Simulation summary

α-quartz silica, complex formed by fluorine at an interstitial site and fluorine at an interstitial site (F_i–F_i), charge -1, spin 1/2, about C1 symmetry, nucleus: Si with 4 O at 1.60 to 1.63 Å, 3.44 Å from the atom with the most spin
functional: HSE06
remark: this charge is never the stable one; HSE06, which gave the structure, may spread the hole too far; the isotropic part lacks core polarization
²⁹Si principal hyperfine coupling constant (smallest in magnitude): 12.3 MHz
²⁹Si A-tensor principal component of second-largest magnitude: 14.5 MHz
²⁹Si principal hyperfine coupling constant of largest magnitude: 15.5 MHz